[DFT-r2SCAN] β-silicon nitride(0001) surface [P63/m], 5.8 Å film: electron affinity = 3.55 eV [lab value: Si3N4 (amorphous): electron affinity 2 eV]
[DFT (LDA)] Sn3SSe5 [R3], sheet, 2 layers: hole mass (harmonic mean over directions) = 0.354 m_e